Calculated properties

Compound	Symmetry	System	Functional	Remark	Result
Ru	P63/mmc	-	RPBE	-	a-axis lattice constant 2.735 Å; c lattice constant 4.311 Å
Si(111) with one H bonded to every outermost Si atom	-	etch step (*Si)GeI3 + H(g) → *Si• + GeHI3(g) (H• breaking the last Ge-Si back bond, from the Ge side), cell area 1.15 nm²	transition-state theory on rev-vdW-DF2//r²SCAN+rVV10	r2SCAN+rVV10 missed its lab check on barriers; semilocal DFT tends to lower or remove radicals' barriers	base-10 logarithm of the forward rate per unoccupied site in s⁻¹, from the gas at 1 Torr, 25 °C 4.6; base-10 logarithm of the forward rate per unoccupied site in s⁻¹, from the gas at 1 Torr, 250 °C 4.9; base-10 logarithm of the forward rate per unoccupied site in s⁻¹, from the gas at 1 Torr, 600 °C 5.1